Computed values

Within r²SCAN+rVV10, the reaction Ta-N + HF → Ta-F + H-N of one molecule with one Ta-N bond in a-Ta₃N₅ (at one 1.96 Å bond picked for a low transition state, with the attacked Ta bonded to 5 N, and the leaving N to 3 Ta at angles of 98° and 151° to the bond, before the molecule comes) (remark: a learned potential made the glass) is found to have a partial charge of the attacked tantalum from Bader analysis of 2.53 e and a QTAIM charge of the leaving N atom of -1.54 e.